Simulation summary

compound & space group & method & bulk elastic modulus [GPa] \\
\hline
Ti3ZrB2S2 & P3m1, No. 156 & DFT-PBEsol & 162 \\
Al2ZnSe2S2 & P2, No. 3 & DFT-PBEsol & 52 \\
IrCa2 & Fm-3m, No. 225 & PET-OMAD-S (machine-learned potential) & 52 \\
AgHg2AlTe4 & I-42m & PET-OMat-S+D3(BJ) (machine-learned potential) & 43 \\
ZnHg2Mg2S5 & Cm, No. 8 & DFT-PBEsol & 62 \\
Al4Sc3Ge2 & P-62m, No. 189 & DFT-PBEsol & 92 \\
NbSi2C3 & Imm2, No. 44 & PET-OMat-S (machine-learned potential) & 190 \\
Pb5Se4Te & Immm & PET-OMat-S (machine-learned potential) & 43 \\
GaCu7 & Fm-3m, No. 225 & vdW-DF3-opt1 & 161 \\
VNa3S2Se2 & Cmm2, No. 35 & PET-MAD-S 1.6 (machine-learned potential) & 10 \\
Li4K2PSb & Pmm2, No. 25 & optPBE-vdW & 20 \\
Ca3At4I2 & P-1, No. 2 & rVV10 & 16 \\